DFT results

Formula	System	Functional	Remark	Result
amorphous Si3N4 with 4.3 NH2 and 4.3 NH per nm², carrying the product of N-H* + Ru(C6H6)(chd) → N-Ru(C6H6)(chd·H)*	reaction Ru(C6H6)(chd·H)* + H2 → RuH(C6H6)(chd·H)* + H* (with that H on an atom that held the fragment), cell footprint 1.16 nm²	r2SCAN+rVV10	its edge-sharing tetrahedra may be unusually reactive; one patch of a glass that a learned potential made; the precursor's own reaction is doubtful; the slab has a lower form	length of the new H-N bond in the product 1.02 Å; length of the new Ru-H bond in the product 1.59 Å
clean TiN (100) facet	reaction imidazole → C3H3N2* + H* (by C-H scission, with the H going to the surface's N), cell footprint 1.16 nm²	r2SCAN+rVV10	its electronic state is in doubt	length of the new H-N bond in the product 1.02 Å